First-principles data

With DFT-PBEsol, we obtain for FrYTe2 (P63/mmc, hexagonal) a theoretical energy band gap of 1.15 eV.

Calculations on SrSnSe2 (Cm, monoclinic) with DFT-PBEsol (remark: doubtful: the gap is so narrow that the bands may be inverted) yield a hole conductivity effective mass (directional harmonic mean) of 0.128 m₀.

Calculations on AlAu3 (Pm-3m, cubic) with EAM (force field) yield a softest optical mode frequency at q = 0 (negative if unstable) of 75.16 cm⁻¹.

Calculations on ordered Zr0.5Ti0.5N (C2/m, monoclinic) with SCAN+rVV10 yield a theoretical energy band gap of 0.00 eV.